First-principles data

With optPBE-vdW, we obtain for a neutral Na vacancy (site 1 of 4) in Na4FeO3 (Cc, No. 9) (32-atom cell, from the pure elements) (remark: doubtful: it includes the strain energy of another functional's geometry) a formation energy of 1.4 eV.

With SevenNet-l3i5 (machine-learned potential), we obtain for orthorhombic CdP2 a formation energy of -0.2 eV per atom.

With HSE06, we obtain for Ba2MoO4 (I4/mmm, No. 139) a density of states within about 0.2 eV of the Fermi level of 0.278 states/eV per atom.

With LDA, we obtain for a neutral interstitial He atom in RbGeVCl6 (P312, No. 149) (27-atom cell, from the pure elements) (remark: doubtful: it includes the strain energy of another functional's geometry) a formation energy of 0.0 eV.

With HSE06, we obtain for the (001) surface plane of V11Fe (Immm, No. 71) (18.6 Å film) a theoretical band gap of 0.0 eV.

With vdW-DF3-opt1, we obtain for substitutional Pb on the Bi site in La4BiAsSe2 (P2/m, No. 10) (25% Pb) a density of states within about 0.4 eV of the Fermi level of 0.429 states/eV per atom.

With r2SCAN+rVV10, we obtain for substitutional Ru on the Fe site (site 2 of 2) in Fe2TlSnO6 (R3, No. 146) (1 in 8) (remark: doubtful) a density of states within about 0.4 eV of the Fermi level of 0.354 states/eV per atom, a spin polarisation near the Fermi level of -8.33 %, a net spin moment of the cell of 4.54 μB and a largest spin moment on one atom of 3.874 μB.

Calculations on the (11-20) surface plane of Y3C2 (R-3m, No. 166) (9.0 Å film) with HSE06 yield a theoretical band gap of 0.0 eV.

Calculations on a neutral Sc vacancy (15-fold site) in Sc10As3Se3 (P31m, No. 157) (48-atom cell) with r2SCAN+D3(BJ) yield a density of states within about 0.4 eV of the Fermi level of 0.679 states/eV per atom.

With PBEsol, we obtain for a neutral Zr vacancy (13-fold site) in Zr6RhAs2 (P31m) (27-atom cell) a density of states within about 0.4 eV of the Fermi level of 0.866 states/eV per atom.

Calculations on the (110) surface plane of CsCl-type CaPd (Pm-3m, No. 221) (14.7 Å film) with LDA (VWN) yield a density of states within about 0.2 eV of the Fermi level of 0.404 states/eV per atom.

With PBEsol, we obtain for the (001) surface of SrRuPb2O6 (P21/c) (16.6 Å film) a mean distance to the nearest neighbour of 2.044 Å, a distance between the film's outermost nuclei of 16.01 Å and a shortest distance between two atoms of 1.792 Å.

With HSE12s, we obtain for the (110) surface of zinc-blende InP (F-43m) (10.4 Å film) an ionization energy of 5.6 eV. Experimentally, it has an ionisation energy of 5.69 eV (zincblende, (110) face, 300 K, photoemission).

Calculations on Hf substituting for Ca in Sr5Ca2 (C2/m) (1 in 8) with r2SCAN-L yield a density of states within about 0.4 eV of the Fermi level of 1.387 states/eV per atom.

With rigid-ion Morse (force field), we obtain for SrCaZr2O6 (I-42m, No. 121) an energy of mixing from SrZrO3 and CaZrO3 in the I4/mcm structure of 2.173 meV/atom.

Calculations on a neutral Ti vacancy in ordered Zr0.75Ti0.25N (Cmmm, No. 65) (32-atom cell) with HSE06 yield a density of states within about 0.4 eV of the Fermi level of 0.258 states/eV per atom.